DFT results

Crystal & Symmetry & Functional & Result \\
\hline
orthorhombic O2 Zr1 & Pnma & r²SCAN & Zr-projected mean phonon frequency 232 cm-1; O-projected mean phonon frequency 458 cm-1 \\
rhombohedral Ag1 Fe3 H6 O14 S2 & R-3m & r2SCAN+U & Ag-projected mean phonon frequency 55 cm-1; Fe-projected mean phonon frequency 246 cm-1; H-projected mean phonon frequency 1664 cm-1; S-projected mean phonon frequency 679 cm-1; O-projected mean phonon frequency 474 cm-1 \\
Heusler Co$_{2}$MnGe & - & r²SCAN & Co-projected mean phonon frequency 220 cm-1; Mn-projected mean phonon frequency 240 cm-1; Ge-projected mean phonon frequency 193 cm-1 \\
rhombohedral ordered Ba$_{0.5}$Sr$_{0.5}$O & R-3m & r²SCAN & Ba-projected mean phonon frequency 100 cm-1; Sr-projected mean phonon frequency 133 cm-1; O-projected mean phonon frequency 262 cm-1 \\
Sc5Sb3S & P63/mcm & r²SCAN & Sc-projected mean phonon frequency 186 cm-1; Sb-projected mean phonon frequency 120 cm-1; S-projected mean phonon frequency 260 cm-1 \\
GaSiTe3 & P-31m & r2SCAN+rVV10 & Ga-projected mean phonon frequency 109 cm-1; Si-projected mean phonon frequency 333 cm-1; Te-projected mean phonon frequency 99 cm-1 \\
rhombohedral O12 Sb1 Y6 & R-3 & r²SCAN & average phonon frequency 320 cm-1; Debye temperature from the mean phonon frequency 613 K; largest phonon DOS gap 35 cm-1; vibrational energy at 0 K 59.5 meV/atom; mass-specific isochoric heat capacity at 298 K 0.450 kJ/(kg K) \\
monoclinic Ag1 B1 O2 & Cc & r²SCAN & Ag-projected mean phonon frequency 104 cm-1; B-projected mean phonon frequency 894 cm-1; O-projected mean phonon frequency 521 cm-1 \\
schafarzikite-type NiSb$_{2}$O$_{4}$ & - & r2SCAN+U & Ni-projected mean phonon frequency 224 cm-1; Sb-projected mean phonon frequency 164 cm-1; O-projected mean phonon frequency 424 cm-1 \\
tetragonal O6 Ru1 Sb1 Sc1 & P4$_{2}$nm & r²SCAN & Sc-projected mean phonon frequency 280 cm-1; Ru-projected mean phonon frequency 259 cm-1; Sb-projected mean phonon frequency 230 cm-1; O-projected mean phonon frequency 463 cm-1 \\
orthorhombic Mn3 O8 V1 & Cmc2$_{1}$ & r2SCAN+U & Mn-projected mean phonon frequency 333 cm-1; V-projected mean phonon frequency 295 cm-1; O-projected mean phonon frequency 480 cm-1 \\
hexagonal Pt1 Si3 Y2 & P6/mmm & r²SCAN & Y-projected mean phonon frequency 136 cm-1; Pt-projected mean phonon frequency 109 cm-1; Si-projected mean phonon frequency 307 cm-1 \\